| compound | symmetry | system | experiment | functional | remark | computed band gap [eV] |
|---|---|---|---|---|---|---|
| Al₂GaSb₃ | P3m1 | - | - | PBE0@PBE | - | 1.62 |
| YbSi | Cmcm | (001) surface, 7.7 Å film | - | DFT-PBEsol | 4f levels left out | 0.00 |
| NbSbO₅ | Cmc2₁ | - | - | DFT-PBE | - | 2.54 |
| Sn₂IrCuIn₂ | R3̄m | (112̄0) surface, 9.0 Å film | - | DFT-PBE | - | 0.00 |
| MgK₂H₂F₂ | I4/mmm | - | - | DFT-PBE | - | 4.75 |
| hafnon (HfSiO₄) | - | (110) surface, 7.0 Å film | bulk HfSiO4 (amorphous): band gap = 6.0 eV | DFT-PBE | - | 4.31 |
| Ga₃In₂N₂As₃ | Imm2 | - | - | DFT (LDA) | - | 0.00 |
| CuFe | P4/mmm | (110) surface, 8.7 Å film | - | DFT-PBEsol | - | 0.00 |
| PtFe₃ | - | thin film exposing the (111) face, about 11 Å thick, with Mn for the outermost Fe | - | DFT (LDA) | - | 0.00 |
| monoclinic ZrO2 | P21/c | (001) surface, 10.4 Å film | bulk ZrO2 (monoclinic, P21/c): band gap = 5.83 eV (direct) | HSE06@PBE | - | 5.45 |
| Sb₂SSeTe | P2₁/m | (010) surface, 6.1 Å film | - | DFT-PBE | doubtful: the cell's symmetry or starting geometry may have kept it from a lower structure | 0.26 |
| SnPb₂Hg | Cm | (010) surface, 3.4 Å film | - | DFT-r2SCAN | - | 0.00 |
| GaInSSe | Cm | - | - | PBE+D3(BJ) | - | 0.73 |
| HfW3O8 | P1 | - | - | DFT-PBEsol | - | 0.00 |
| Ti3ZrS8 | P2/m | - | - | DFT (LDA) | - | 0.00 |
| HfIn₂MgO₆ | P3̄m1 | (112̄0) surface, 5.2 Å film | - | HSE06@PBE | - | 3.31 |